Formula; Space group; Method; Remark; Net moment [μB per atom]
RbTiTe2; R-3m; PBEsol; the magnetic order is undecided; 0.00
In3N2; P3m1; r²SCAN+rVV10; -; 0.00
Li2Mo6Se3S3; P-3; r²SCAN+rVV10; -; 0.00
K2PbSi3O9; P63/m; r2SCAN; -; 0.00
Nb18Mo2O51; C2/m; PBEsol; -; 0.00
CoIr; R-3m; r2SCAN; -; 0.00
FeIrO4; Cmmm; r2SCAN; -; 0.52
double perovskite Ba2MgMoO6; -; r2SCAN; -; 0.00
Ti2GaN; Cmcm; revTPSS; -; 0.00
CrTiO5; Pnma; r²SCAN+U; -; 0.00
Co8PoO4(SO4)7; Cmm2; r²SCAN+U; -; 0.00
Y2ZrRu2Ag2; I4/mmm; r2SCAN; -; 0.00
Hf3InB4; P-6m2; r2SCAN; -; 0.00
NaCaSbTe3; Cm; r²SCAN+rVV10; -; 0.00
Zn7BeTeSe7; R3m; r2SCAN; -; 0.00
In2Mo3O12; R-3c; r²SCAN+rVV10; -; 0.00